Simulation summary

crystal & system & method & remark & log10 K_assoc at T = 25 °C \\
\hline
formation of [Pd(C3H2O4)2]²⁻ from [Pd(C3H2O4)(H2O)2] and C3H2O4²⁻ with release of 2 H2O in aqueous solution & ligand, in any protonation state: malonate & r2SCAN-D4/SMD//B3LYP-D4 with 12 explicit outer waters & the same calculation in ωB97M-V/SMD missed its lab check; the method's mean absolute error on like measurements is 2.9 log units & 5.9 \\
aqueous-phase ligand exchange [Co(C2O4)(H2O)4]⁺ + C2O4²⁻ → [Co(C2O4)2(H2O)2]⁻ + 2 H2O & ligand, in any protonation state: oxalate & ωB97M-V/SMD//B3LYP-D4 with 12 explicit outer waters plus a DLPNO-CCSD(T) correction found without them & the same calculation in ωB97M-V/SMD missed its lab check; the method's mean absolute error on like measurements is 2.3 log units; a large T1 diagnostic & 10.3 \\
the aqueous equilibrium [Bi(C2H8N2)(H2O)5]³⁺ + C2H8N2 ⇌ [Bi(C2H8N2)2(H2O)4]³⁺ + H2O & ligand, in any protonation state: ethylenediamine & LC-ωPBE-D3(BJ)/SMD//B3LYP-D4 with no outer waters & the same calculation in ωB97M-V/SMD missed its lab check; the method's mean absolute error on like measurements is 10.4 log units & 11.4 \\
aqueous-phase conversion of [Ce(H2O)8]³⁺ to [Ce(SO3)(H2O)7]⁺ by uptake of SO3²⁻ and loss of H2O & ligand, in any protonation state: sulfite & PBE0-D3(BJ)/SMD//B3LYP-D4 with no outer waters & the same calculation in ωB97M-V/SMD missed its lab check; the method's mean absolute error on like measurements is 10.0 log units & 16.7 \\